DFT results

crystal	symmetry	system	functional	result
Ba₄Cu₃O₉Se	R3m, rhombohedral	ion: O, by: vacancy, directions: 3	a learned potential (on structures that it relaxed and DFT didn't)	Em(V_O) for 3D percolation (MLIP) 0.23 eV
beryllium vanadium oxide (Be₂V₂O₇)	C2/c, monoclinic	-	r²SCAN+rVV10	ΔHf -2.60 eV atom⁻¹